Q: What does DFT (PBEsol) give for CoPt2Cu4 (Immm)?
A: The DOS within ~0.2 eV of E_F is 0.866 states/eV per atom, the spin polarization near the Fermi level is -61.01 %, the G_Hill is 68.49 GPa, the polycrystalline Young's modulus (Hill) is 185.0 GPa, the largest single-site spin moment (m_max) is 1.761 μ_B and the Poisson's ratio (Hill) is 0.350.

Task: estimate the DFT-LDA result for an isolated sheet of CaS2O6 (R3) (2 layers thick) (remark: doubtful).
Answer: ionization potential 8.60 eV

Q: What does DFT (r2SCAN) give for the FePd2Ni6(010) surface (C2/m) (5.3-Å-thick slab)?
A: The total magnetic moment per atom is 0.98 μB/atom.

Task: estimate the PET-MAD-S 1.6 (machine-learned potential) result for SrMgPd (Pnma).
Answer: lowest optical phonon frequency at Γ (imaginary shown as negative) 66.49 cm^-1

Q: What does DFT (r2SCAN) give for the Ta(Zr) defect in Mg2ScZrAu2Ag2 (P-4m2) (1-in-4 replacement)?
A: The lattice constant a is 4.723 Å, the lattice parameter c is 6.632 Å, the avg. dopant–NN distance (8 neighbors) is 2.804 Å and the ΔV/V (per-atom volumes) is -0.869 %.

Q: What does DFT (r2SCAN) give for a neutral F vacancy in CaAuF4 (I4/mcm) (24-atom cell) (remark: doubtful: the average over energy may be far from the value at the Fermi level itself, and can even change the other way)?
A: The DOS within ~0.4 eV of E_F is 0.340 states/eV per atom.

Q: What does hybrid DFT (HSE06) give for BaCoSe2O8 (R-3)?
A: The computed widest DOS gap near the Fermi level E_F is 4.376 eV, the computed energy of the lowest unoccupied state relative to the highest occupied state is 4.376 eV and the largest single-site spin moment (m_max) is 2.733 μ_B.

Task: estimate the DFT (r2SCAN) result for the As(Hg) defect (site 1 of 2) in Cd4Hg2SSe5 (R3) (1-in-4 replacement).
Answer: computed widest DOS gap near the Fermi level E_F 0.943 eV and computed energy of the lowest unoccupied state relative to the highest occupied state 0.000 eV

Task: estimate the HSE03 result for the Hf5Zn(110) surface (P4/mmm) (8.9-Å-thick slab).
Answer: computed band gap E_g 0.00 eV

Task: estimate the DFT (r2SCAN) result for the (010) surface of Ca2CrSbO6 (P21/c) (11.0 Å film).
Answer: total magnetic moment per atom 0.20 μB/atom

Q: What does DFT (PBEsol) give for the (100) surface of TiNi4Cu3 (I4/mmm) (9.1 Å film)?
A: The E_vac − E_F is 4.63 eV.

Q: What does HISS give for the (110) surface of HfPdCu (I4mm) (11.9 Å film)?
A: The DOS within ~0.2 eV of E_F is 0.372 states/eV per atom.

Q: What does hybrid DFT (HSE06) give for a slab cut parallel to the (010) plane of RuCuO4 (~9 Å slab cut parallel to the {100} planes of the tetragonal parent structure)?
A: The DOS within ~0.2 eV of E_F is 0.228 states/eV per atom.

Q: What does DFT (PBEsol) give for CdZn2HgSe3Te (Cm)?
A: The average nearest-neighbor distance around Hg (CN = 4) is 2.689 Å and the average nearest-neighbor distance around Zn (CN = 4) is 2.507 Å.

Q: What does optB88-vdW give for the Ba(Bi)^{0} defect in BaAgBiS3 (P21/m) (24 atoms per supercell, pure elements as reference) (remark: doubtful: it includes the strain energy of another functional's geometry)?
A: The E_f is -2.66 eV.

Q: What does DFT (PBEsol) give for the CaLaAgTe3(010) surface (P21/m) (4.3-Å-thick slab)?
A: The γ_surf is 0.53 J/m2.

Task: estimate the hybrid DFT (HSE06) result for the Co2Pd3Ni(11-20) surface (P3m1) (7.9-Å-thick slab) (remark: doubtful: it includes the strain energy of another functional's geometry).
Answer: γ_surf 1.56 J/m2

Task: estimate the DFT (r2SCAN) result for the V(Ag)^{0} defect (site 2 of 4) in Ag9Al2Sn (P4/mmm) (cell size N_atoms = 24).
Answer: mean outward NN displacement Δr around the defect -0.058 Å and maximum host-atom displacement 0.132 Å

Task: estimate the DFT (r2SCAN) result for BaCoGa4 (Pmma).
Answer: DOS within ~0.4 eV of E_F 0.451 states/eV per atom

Q: What does rev-vdW-DF2 give for the C(Ge) defect (site 2 of 8) in Ge2Si (P1) (1-in-16 replacement) (remark: doubtful: it includes the strain energy of another functional's geometry)?
A: The substitutional energy is 1.91 eV.

Q: What does hybrid DFT (HSE06) give for the (100) surface of K2MgGeS4 (I-42m) (11.4 Å film)?
A: The computed band gap E_g is 4.08 eV.

Task: estimate the DFT (PBEsol) result for W2IrPt (P4/mmm) (remark: without LO-TO splitting).
Answer: highest-frequency Γ mode without LO–TO splitting 194 cm^-1

Task: estimate the PET-OMat-S (machine-learned potential) result for the Cu(Te)^{0} defect in Cu3VSe2Te2 (Cmm2) (32 atoms per supercell, pure elements as reference).
Answer: E_f 2.75 eV

Q: What does MS0 give for Y2SeSTe (Imm2)?
A: The ΔE_mix vs. Immm Y2Se2Te and Immm Y2S2Te is 12.31 meV per atom.

Task: estimate the DFT (r2SCAN) result for the AgInGeO4(100) surface (I-4) (5.4-Å-thick slab).
Answer: E_vac − E_CBM 5.66 eV

Task: estimate the r2SCAN+SOC result for the (11-20) surface of CuGeAsS (R3m) (3.8 Å film) (remark: doubtful: it includes the strain energy of another functional's geometry).
Answer: γ_surf 0.49 J/m2

Q: What does optB88-vdW give for the Si(Al) defect (site 2 of 2) in InGaAl2P4 (I-4) (1-in-10 replacement) (remark: doubtful: it includes the strain energy of another functional's geometry)?
A: The substitutional energy is 2.31 eV.

Q: What does DFT (PBEsol) give for a neutral C interstitial in PtAu3 (Pmm2) (32-atom cell)?
A: The DOS within ~0.4 eV of E_F is 0.407 states/eV per atom.

Q: What does hybrid DFT (HSE06) give for the V(As)^{0} defect (site 2 of 6) in In4Al3As6Sb (Cm) (cell size N_atoms = 42) (remark: doubtful)?
A: The total spin magnetic moment of the cell is 0.500 μ_B and the largest single-site spin moment (m_max) is 0.077 μ_B.

Task: estimate the DFT (r2SCAN) result for the (100) surface of Ca2BeN2 (I4/mmm) (5.3 Å film).
Answer: γ_surf 1.72 J/m2

Task: estimate the hybrid DFT (HSE06) result for the TaCrB4(11-20) surface (P6/mmm) (4.6-Å-thick slab) (remark: doubtful: the result may owe much to the strain of another method's geometry).
Answer: largest single-site spin moment (m_max) 2.034 μ_B

Task: estimate the mBEEF result for the Ta2NbP(010) surface (Cmcm) (9.6-Å-thick slab) (remark: doubtful: it includes the strain energy of another functional's geometry).
Answer: γ_surf 2.63 J/m2